First-principles data

When triclinic C<sub>5</sub>H<sub>8</sub>BrIN<sub>2</sub>OTe [No. 2] is calculated with r2SCAN+D3(BJ), the Voigt–Reuss–Hill shear modulus is 5.84 GPa, the Young's modulus (Voigt–Reuss–Hill average) is 15.21 GPa and the Poisson's ratio ν<sub>H</sub> in the Hill approximation is 0.302. We ran EAM (force field) on CoAl6 [R-3m] and found that its Voigt–Reuss–Hill shear modulus is 32.01 GPa, its Young's modulus (Voigt–Reuss–Hill average) is 84.13 GPa, its C<sub>11</sub> is 146.9 GPa, its C<sub>12</sub> is 67.62 GPa, its C<sub>13</sub> is 52.13 GPa and its C<sub>33</sub> is 80.84 GPa. When ZnIn2SnN4 [Pm] (on the lattice of ZnGa2SnN4) is calculated with PET-MAD-S 1.6 (machine-learned potential), the Voigt–Reuss–Hill shear modulus is 44.09 GPa, the Young's modulus (Voigt–Reuss–Hill average) is 125.5 GPa, the Poisson's ratio ν<sub>H</sub> in the Hill approximation is 0.423, the longitudinal wave velocity of the polycrystalline aggregate is 6.502 km/s, the polycrystalline shear wave velocity is 2.371 km/s and the θ<sub>D</sub>^el is 346.0 K. When monoclinic Ag<sub>3</sub>Au<sub>2</sub>Ni<sub>4</sub> [No. 12] is calculated with PET-OMat-S (machine-learned potential), the Voigt–Reuss–Hill shear modulus is 38.44 GPa, the Young's modulus (Voigt–Reuss–Hill average) is 105.5 GPa, the Poisson's ratio ν<sub>H</sub> in the Hill approximation is 0.373, the longitudinal wave velocity of the polycrystalline aggregate is 3.969 km/s, the polycrystalline shear wave velocity is 1.786 km/s and the θ<sub>D</sub>^el is 245.5 K. When rhombohedral TiMnSc<sub>2</sub>O<sub>6</sub> [No. 146] is calculated with rigid-ion Morse (force field), the Voigt–Reuss–Hill shear modulus is 87.99 GPa, the Young's modulus (Voigt–Reuss–Hill average) is 226.2 GPa, the C<sub>11</sub> is 306.9 GPa, the C<sub>12</sub> is 126.5 GPa, the C<sub>13</sub> is 109.3 GPa and the C<sub>33</sub> is 277.9 GPa. We ran r2SCAN on trigonal Ag<sub>3</sub>NiBa<sub>2</sub>Si<sub>2</sub> [No. 156] (constrained to the Ba<sub>2</sub>NiCu<sub>3</sub>Si<sub>2</sub> lattice) (remark: doubtful) and found that its Voigt–Reuss–Hill shear modulus is 33.22 GPa, its C<sub>11</sub> is 175.0 GPa, its C<sub>12</sub> is 74.45 GPa, its Poisson's ratio ν<sub>H</sub> in the Hill approximation is 0.350, its longitudinal wave velocity of the polycrystalline aggregate is 4.505 km/s and its polycrystalline shear wave velocity is 2.163 km/s. When orthorhombic Cu<sub>2</sub>NiTa [No. 59] is calculated with SevenNet-l3i5 (machine-learned potential), the Voigt–Reuss–Hill shear modulus is 45.50 GPa, the Young's modulus (Voigt–Reuss–Hill average) is 125.4 GPa, the Poisson's ratio ν<sub>H</sub> in the Hill approximation is 0.378, the longitudinal wave velocity of the polycrystalline aggregate is 4.454 km/s, the polycrystalline shear wave velocity is 1.971 km/s and the θ<sub>D</sub>^el is 281.7 K. We ran PET-OMat-S (machine-learned potential) on monoclinic Ru<sub>2</sub>La<sub>3</sub>Ge<sub>3</sub> [No. 12] (constrained to the La<sub>3</sub>Ru<sub>2</sub>Sn<sub>3</sub> lattice) and found that its Voigt–Reuss–Hill shear modulus is 26.72 GPa, its Young's modulus (Voigt–Reuss–Hill average) is 64.74 GPa, its Poisson's ratio ν<sub>H</sub> in the Hill approximation is 0.211, its longitudinal wave velocity of the polycrystalline aggregate is 3.327 km/s, its polycrystalline shear wave velocity is 2.013 km/s and its θ<sub>D</sub>^el is 222.6 K. We ran PET-MAD-S 1.6 (machine-learned potential) on orthorhombic Sc<sub>3</sub>S<sub>4</sub> [No. 65] and found that its Voigt–Reuss–Hill shear modulus is 54.40 GPa, its Young's modulus (Voigt–Reuss–Hill average) is 130.7 GPa, its Poisson's ratio ν<sub>H</sub> in the Hill approximation is 0.202, its longitudinal wave velocity of the polycrystalline aggregate is 6.844 km/s, its polycrystalline shear wave velocity is 4.184 km/s and its θ<sub>D</sub>^el is 506.0 K. When tetragonal Al<sub>5</sub>RhZr [No. 123] is calculated with SevenNet-l3i5 (machine-learned potential), the Voigt–Reuss–Hill shear modulus is 39.51 GPa, the Young's modulus (Voigt–Reuss–Hill average) is 105.3 GPa, the C<sub>11</sub> is 156.2 GPa, the C<sub>12</sub> is 55.01 GPa, the C<sub>13</sub> is 90.96 GPa and the C<sub>33</sub> is 173.6 GPa. We ran Stillinger-Weber (force field) on monoclinic Zn<sub>2</sub>HgTe<sub>3</sub> [No. 8] (Cm ordering) and found that its Voigt–Reuss–Hill shear modulus is 19.03 GPa, its Young's modulus (Voigt–Reuss–Hill average) is 50.83 GPa, its maximum zone-centre vibrational frequency of the computational cell is 270.4 cm⁻¹, its energy relative to the ordered Cc structure is 2.511 meV per atom, its Poisson's ratio ν<sub>H</sub> in the Hill approximation is 0.336 and its longitudinal wave velocity of the polycrystalline aggregate is 3.418 km/s. We ran PET-OMAD-S (machine-learned potential) on Zn4Hg3Se3Te4 [R3m] and found that its Voigt–Reuss–Hill shear modulus is 16.96 GPa, its Young's modulus (Voigt–Reuss–Hill average) is 45.48 GPa, its C<sub>11</sub> is 69.36 GPa, its C<sub>12</sub> is 32.88 GPa, its C<sub>13</sub> is 34.10 GPa and its C<sub>33</sub> is 91.83 GPa. When L21 AlNi<sub>2</sub>Cr is calculated with PBEsol (remark: doubtful: the cell is unstable against strain in DFT), the Voigt–Reuss–Hill shear modulus is 56.27 GPa, the Young's modulus (Voigt–Reuss–Hill average) is 153.1 GPa, the C<sub>11</sub> is 199.7 GPa, the C<sub>12</sub> is 174.8 GPa, the C<sub>44</sub> is 133.8 GPa and the Poisson's ratio ν<sub>H</sub> in the Hill approximation is 0.361. When tetragonal Ir<sub>6</sub>CrTa [No. 123] is calculated with PBEsol, the Voigt–Reuss–Hill shear modulus is 225.7 GPa, the Young's modulus (Voigt–Reuss–Hill average) is 557.0 GPa, the C<sub>11</sub> is 680.8 GPa, the C<sub>12</sub> is 134.2 GPa, the C<sub>13</sub> is 237.2 GPa and the C<sub>33</sub> is 561.2 GPa. We ran PBEsol on tetragonal ordered In<sub>0.75</sub>Ga<sub>0.25</sub>P [No. 121] (constrained to the In<sub>3</sub>GaAs<sub>4</sub> lattice) and found that its Voigt–Reuss–Hill shear modulus is 33.29 GPa, its Young's modulus (Voigt–Reuss–Hill average) is 78.34 GPa, its C<sub>11</sub> is 72.75 GPa, its C<sub>12</sub> is 24.06 GPa, its C<sub>13</sub> is 24.21 GPa and its C<sub>33</sub> is 72.72 GPa. We ran SevenNet-0 (machine-learned potential) on monoclinic VMn<sub>2</sub>S<sub>4</sub> [No. 12] and found that its Voigt–Reuss–Hill shear modulus is 36.73 GPa, its Young's modulus (Voigt–Reuss–Hill average) is 90.40 GPa, its Poisson's ratio ν<sub>H</sub> in the Hill approximation is 0.231, its longitudinal wave velocity of the polycrystalline aggregate is 4.793 km/s, its polycrystalline shear wave velocity is 2.836 km/s and its θ<sub>D</sub>^el is 379.1 K.